Calculated properties

## CaHgO2 [R-3m, No. 166]
r2SCANh results
calculated smallest direct band-gap energy Eg,dir: 4.09 eV
mass density: 6.59 g/cm³